DFT results

When a Ba3Sn2(1 0 1) slab [P43212, no. 96] is calculated with r2SCAN+rVV10, the specific surface energy is 0.7 J/m². When a Cu2SeSiTe2(1 0 0) slab [Cmc21, no. 36] is calculated with r2SCAN+rVV10, the specific surface energy is 0.3 J/m². We ran r²SCAN on a Nb3Pd(1 1 2) slab [Cmmm, no. 65] and found that its specific surface energy is 2.2 J/m². When the (130) surface of BaPbHf2O6 [Imm2] is calculated with r²SCAN, the specific surface energy is 1.2 J/m². When an InSc2Sn3(1 1 4) slab [I41/amd, no. 141] is calculated with r²SCAN, the specific surface energy is 0.9 J/m². We ran r2SCAN+rVV10 on the (1 1 0) facet of (C4H4N2)(C2I2) [P-1, no. 2] and found that its specific surface energy is 0.2 J/m². When the (110) surface of Ta4BTe8 [Pbam] is calculated with r2SCAN+rVV10, the specific surface energy is 0.4 J/m². When a SnTe2(10-13) slab [P-3m1, no. 164] is calculated with r2SCAN+rVV10, the specific surface energy is 0.3 J/m². We ran r²SCAN on a Co3Ga16Y4(1 0 2) slab [P4/mmm, no. 123] (no spin) and found that its specific surface energy is 1.3 J/m². When a BaNb2O6(0 0 1) slab [C2221, no. 20] is calculated with r²SCAN, the specific surface energy is 1.0 J/m². We ran r²SCAN on a C3GeZr4(0001) slab [P63/mmc, no. 194] and found that its specific surface energy is 2.0 J/m². We ran r²SCAN on the (103) surface of HfCo2Si2 [I4/mmm] (no spin) and found that its specific surface energy is 2.1 J/m². When a MnNiSn(3 3 1) slab [F-43m, no. 216] is calculated with r²SCAN, the specific surface energy is 1.3 J/m². We ran r²SCAN on an Ag3Au5(1 1 0) slab [Cmmm, no. 65] and found that its specific surface energy is 1.1 J/m². When a BeCdS2(1 2 0) slab [Pna21, no. 33] is calculated with r²SCAN, the specific surface energy is 0.5 J/m². We ran r²SCAN on a Ge7Y3(1 5 1) slab [Cmmm, no. 65] and found that its specific surface energy is 0.7 J/m². We ran r2SCAN+rVV10 on the (101) surface of MgIn2Te4 [I-4] and found that its specific surface energy is 0.5 J/m². We ran r2SCAN+rVV10 on the (210) surface of Cd3BeS4 [Pmn21] and found that its specific surface energy is 0.6 J/m². When a zinc-blende GaP(3 3 1) slab is calculated with r²SCAN (remark: may be polar), the specific surface energy is 1.2 J/m². When GaP (F-43m) is measured, the surface energy is 2 J/m² (single crystal, (111) face, indentation bend fracture). When an AsCZr2(10-11) slab [P63/mmc, no. 194] is calculated with GGA-PBEsol, the specific surface energy is 1.9 J/m². When a Hf2InNb(1 1 0) slab [Cmcm, no. 63] is calculated with r2SCAN+rVV10, the specific surface energy is 1.9 J/m². When a HfO8Sr6(1 0 0) slab [Fm-3m, no. 225] is calculated with r²SCAN, the specific surface energy is 0.7 J/m². We ran r²SCAN on a LaNaO6SbSc(0 0 1) slab [Pc, no. 7] and found that its specific surface energy is 1.2 J/m². We ran GGA-PBEsol on a Bi2La4Sn(1 0 1) slab [I-42d, no. 122] and found that its specific surface energy is 0.9 J/m². We ran r2SCAN+rVV10 on an ordered In0.75Ga0.25Sb(2 2 1) slab [P-43m, no. 215] and found that its specific surface energy is 0.5 J/m². We ran r²SCAN on a B2Co13Pr3(11-23) slab [P6/mmm, no. 191] and found that its specific surface energy is 1.8 J/m². We ran r²SCAN on an Ag5Al2Mg(1 0 1) slab [I4/mmm, no. 139] and found that its specific surface energy is 0.9 J/m². We ran r²SCAN on an Ir2O7Tl2 pyrochlore(2 1 1) slab and found that its specific surface energy is 1.3 J/m². We ran r2SCAN+rVV10 on a Bi4CaMg5(0001) slab [P-3m1, no. 164] and found that its specific surface energy is 0.4 J/m². When a Ca3In4La(11-20) slab [R-3m, no. 166] is calculated with r2SCAN+rVV10, the specific surface energy is 0.8 J/m². We ran r²SCAN on the (001) surface of SrSeO4 [P21/c] and found that its specific surface energy is 0.4 J/m². When a BaO3Zn2(1 0 0) slab [Cmc21, no. 36] is calculated with GGA-PBEsol, the specific surface energy is 0.8 J/m².